Calculated properties

Within r²SCAN+SOC, Ta4W2Ru3 [P-3m1] is found to have an atomic volume of 16.0 A^3/atom.

Within DFT-LDA, Mo2CuAl5 [P4/mmm] is found to have an atomic volume of 14.1 A^3/atom.

Rb2SeCl4IBr [I4mm] ((110) in-plane biaxial strain of -1.2%) was studied in PET-OMat-S (machine-learned potential), where its atomic volume equals 33.7 A^3/atom.

Ir7Cd [Fm-3m] was studied in r2SCAN meta-GGA, where its atomic volume equals 14.7 A^3/atom.

InSbSSe2 [P3m1] was studied in optPBE-vdW, where its atomic volume equals 26.9 A^3/atom.

Within DFT (PBEsol), Mg2STe [P3m1] ((0001) in-plane biaxial strain of +0.75%) is found to have an atomic volume of 27.7 A^3/atom.

Within PBEsol+SOC, rock-salt indium(II) selenide [Fm-3m] ((001) in-plane biaxial strain of +2.25%) (remark: doubtful: the k-mesh, or the interpolation on it, may be too coarse) is found to have an atomic volume of 25.1 A^3/atom.

BeCdSeTe [Pmm2] ((100) in-plane biaxial strain of +0.5%) was studied in PET-MAD-S 1.6 (machine-learned potential), where its atomic volume equals 25.5 A^3/atom.